Calculated properties

Task: estimate the r²SCAN result for heavily Sn-doped GaN (P6₃mc) at a doping level of 6.1×10²⁰ cm⁻³ (1.39% of N replaced) (periodic dopants in the neutral charge state, lattice vectors of the r2SCAN-relaxed undoped host, spin-orbit effects omitted) (remark: not checked against measurements).
Answer: calculated second-lowest minority-spin impurity band in the forbidden gap, mean energy relative to the valence band edge 1.62 eV, calculated lowest energy of the second-lowest minority-spin intragap impurity band above the VB edge 1.54 eV, calculated second-lowest minority-spin in-gap impurity band, top above E_VBM 1.69 eV, occupation fraction of the 2nd-lowest minority-spin gap-state band 50 %, fraction on Sn of the second-lowest minority-spin impurity band in the band gap 34 % and fraction of the second-lowest minority-spin in-gap impurity band localized on the neighbors of Sn 24 %

Q: What does TASK on r2SCAN geometries give for 3C-SiC:Mn (F-43m, [Mn] = 1.5×10²¹ cm⁻³, 3.12% of C sites) (neutral dopant array, unrelaxed cell (undoped r2SCAN lattice), site symmetry m, SOC off) (remark: not checked against measurements; another form is close in energy, and other methods may prefer it)?
A: The calculated second-lowest minority-spin impurity band in the forbidden gap, mean energy relative to the valence band edge is 1.46 eV, the calculated lowest energy of the second-lowest minority-spin intragap impurity band above the VB edge is 1.30 eV, the calculated second-lowest minority-spin in-gap impurity band, top above E_VBM is 1.52 eV, the occupation fraction of the 2nd-lowest minority-spin gap-state band is 100 %, the fraction on Mn of the second-lowest minority-spin impurity band in the band gap is 60 % and the fraction of the second-lowest minority-spin in-gap impurity band localized on the neighbors of Mn is 14 %.

Q: What does LAK on r2SCAN geometries give for 3C-SiC:Tl (F-43m, [Tl] = 1.5×10²¹ cm⁻³, 3.12% of C sites) (periodic dopants in the neutral charge state, lattice vectors of the r2SCAN-relaxed undoped host, spin-orbit effects omitted) (remark: not checked against measurements)?
A: The calculated second-lowest minority-spin impurity band in the forbidden gap, mean energy relative to the valence band edge is 2.15 eV, the calculated lowest energy of the second-lowest minority-spin intragap impurity band above the VB edge is 2.02 eV, the calculated second-lowest minority-spin in-gap impurity band, top above E_VBM is 2.40 eV, the occupation fraction of the 2nd-lowest minority-spin gap-state band is 50 %, the fraction on Tl of the second-lowest minority-spin impurity band in the band gap is 31 % and the fraction of the second-lowest minority-spin in-gap impurity band localized on the neighbors of Tl is 26 %.

Task: estimate the HSE06 on r2SCAN geometries result for cubic diamond (Fd-3m) with 1.56% substitution of C by In (dopant density 2.8×10²¹ cm⁻³) (periodic dopants in the neutral charge state, lattice vectors of the r2SCAN-relaxed undoped host, spin-orbit effects omitted) (remark: not checked against measurements; the valence band edge is ill-defined).
Answer: calculated second-lowest minority-spin impurity band in the forbidden gap, mean energy relative to the valence band edge 1.25 eV, calculated lowest energy of the second-lowest minority-spin intragap impurity band above the VB edge 1.09 eV, calculated second-lowest minority-spin in-gap impurity band, top above E_VBM 1.54 eV, occupation fraction of the 2nd-lowest minority-spin gap-state band 52 %, fraction on In of the second-lowest minority-spin impurity band in the band gap 26 % and fraction of the second-lowest minority-spin in-gap impurity band localized on the neighbors of In 35 %

Task: estimate the LAK on r2SCAN+rVV10 geometries result for As-doped HfS2 (P3̅m1), 2.08% As_S, 6.2×10²⁰ cm⁻³ (neutral dopants periodically arranged in the layered bulk, cell fixed to the undoped r2SCAN+rVV10 one, spin-orbit interaction omitted) (remark: not checked against measurements; the valence band edge is ill-defined).
Answer: calculated second-lowest minority-spin impurity band in the forbidden gap, mean energy relative to the valence band edge 0.93 eV, calculated lowest energy of the second-lowest minority-spin intragap impurity band above the VB edge 0.87 eV, calculated second-lowest minority-spin in-gap impurity band, top above E_VBM 0.97 eV, occupation fraction of the 2nd-lowest minority-spin gap-state band 0.0 %, fraction on As of the second-lowest minority-spin impurity band in the band gap 34 % and fraction of the second-lowest minority-spin in-gap impurity band localized on the neighbors of As 26 %

Task: estimate the TASK on r2SCAN geometries result for c-BN:Cd (F-43m) with Cd_B on 3.12% of B sites, 2.7×10²¹ cm⁻³ (periodic dopants in the neutral charge state, lattice vectors of the r2SCAN-relaxed undoped host, spin-orbit effects omitted) (remark: not checked against measurements; the valence band edge is ill-defined).
Answer: calculated second-lowest minority-spin impurity band in the forbidden gap, mean energy relative to the valence band edge 0.74 eV, calculated lowest energy of the second-lowest minority-spin intragap impurity band above the VB edge 0.64 eV, calculated second-lowest minority-spin in-gap impurity band, top above E_VBM 0.88 eV, occupation fraction of the 2nd-lowest minority-spin gap-state band 51 %, fraction on Cd of the second-lowest minority-spin impurity band in the band gap 20 % and fraction of the second-lowest minority-spin in-gap impurity band localized on the neighbors of Cd 42 %